Calculated properties

r2SCAN meta-GGA run on silicon carbide (#216), Bi on Si's site at the coherent twin boundary on (111), rotational twin, charge state +1 finished: Bader charge on Bi at the site closest to the fault plane = 1.38 e, dNN(Bi), site closest to fault plane = 2.142 angstrom, Bader charge of Bi far from the fault = 1.39 e, shortest bond length of Bi in the bulk-like region away from the fault = 2.14 angstrom
r2SCAN meta-GGA run on interstitial Bi in amorphous SiO2, q = +1, average of the lowest-energy sites of the cells (remark: a learned potential made the glass) finished: Bader charge on the Bi atom = 0.85 e, net spin magnetization = 2 Bohr magnetons